Simulation summary

Calculations on HgZn3S2Se2 (space group Cmm2) with r2SCAN-L yield a hole effective mass (harmonic mean over directions) of 0.278 m₀.